HSE run on 4H-SiC, pair made of a Mg substitutional on Si and a Ti substitutional on Si, most stable configuration of each charge state (remark: the spin is unsure; not checked against measurements) finished: formation energy relative to the unstrained crystal at -1.5% hydrostatic volume strain, defect charge 0 = 280 meV, formation energy relative to the unstrained crystal at +1.5% hydrostatic volume strain, defect charge 0 = -277 meV, formation enthalpy change of the defect in charge state 0 with -2% equibiaxial strain in the (001) plane = 605 meV, formation enthalpy change of the defect in charge state 0 with +2% equibiaxial strain in the (001) plane = -772 meV, formation energy at -1% strain under [100] uniaxial stress relative to the unstrained crystal, charge state 0, energetically most favourable orientation = 105 meV, formation energy at +1% strain under [100] uniaxial stress relative to the unstrained crystal, charge state 0, energetically most favourable orientation = -188 meV
HSE run on wurtzite GaN in P63mc, B on Ga's site next to Mn on Ga's site, in its lowest form at each charge (remark: not checked against measurements) finished: ΔEf (q = -1, EF = E_VBM) at a hydrostatic volume change ΔV/V0 = -1.5% = -176 meV, ΔEf (q = -1, EF = E_VBM) at a hydrostatic volume change ΔV/V0 = +1.5% = 165 meV, formation enthalpy change of the defect in charge state -1 with -2% equibiaxial strain in the (001) plane, Fermi energy at the valence-band edge = -428 meV, formation enthalpy change of the defect in charge state -1 with +2% equibiaxial strain in the (001) plane, Fermi energy at the valence-band edge = 204 meV, change in defect formation energy at -1% strain under uniaxial stress along [100] for charge state -1, most favorable orientation, Fermi level at the VBM = -119 meV, change in defect formation energy at +1% strain under uniaxial stress along [100] for charge state -1, most favorable orientation, Fermi level at the VBM = 5 meV